single C atom inserted into amorphous MoN, in one cell, at the highest saddle of the easiest endless path, with nearby atoms N 1.95, N 1.97, Mo 2.01, Mo 2.10, Mo 2.15 Å away, without zero-point energy by PBEsol on rescaled r²SCAN geometries (remark: not checked against measurements; for H in metallic glasses such barriers are mostly above the measured ones; a learned potential made the glass) => permeation barrier per C atom with respect to diamond 3.32 eV
single C atom inserted into amorphous Al₆₀Ti₄₀, in one cell, at the highest saddle of the easiest endless path, with nearby atoms Al 1.94, Ti 2.01, Ti 2.01, Ti 2.07, Al 2.13 Å away, without zero-point energy by r2SCAN (remark: not checked against measurements; for H in metallic glasses such barriers are mostly above the measured ones; a learned potential made the glass) => permeation barrier per C atom with respect to diamond 0.84 eV, energy barrier to diffusion E_diff 2.06 eV
single B atom inserted into amorphous Ti₆₀Ni₄₀, mean across simulation boxes, uncorrected for zero-point motion by RPBE on rescaled r²SCAN geometries (remark: not checked against measurements; the chain of hops may not join up in DFT; a learned potential made the glass) => activation energy of permeation per atom, relative to α-rhombohedral B 0.35 eV
single He atom inserted into amorphous Ru₅₀Ta₅₀, single cell, highest saddle of the easiest percolating path, local environment Ta(1.97), Ta(2.08), Ta(2.09), Ta(2.52) Å, no ZPE by RPBE on rescaled r²SCAN geometries (remark: not checked against measurements; for H in metallic glasses such barriers are mostly above the measured ones; a learned potential made the glass) => permeation barrier per He atom with respect to He gas 4.21 eV